Calculated properties

| formula | case | method | remark | transition level above valence band of orthorhombic Hf0.5Zr0.5O2 (+2/+1) [eV] | transition level above valence band of orthorhombic Hf0.5Zr0.5O2 (+1/0) [eV] | transition level above valence band of orthorhombic Hf0.5Zr0.5O2 (0/-1) [eV] | transition level above valence band of orthorhombic Hf0.5Zr0.5O2 (-1/-2) [eV] |
|---|---|---|---|---|---|---|---|
| V_O near the orthorhombic Hf0.5Zr0.5O2(100)/amorphous SiO2 interface | in orthorhombic Hf0.5Zr0.5O2, 5.9 Å from interface 1 | HSE06 | one site in one model; this method missed its lab check | 3.64 | 4.08 | 5.06 | 5.14 |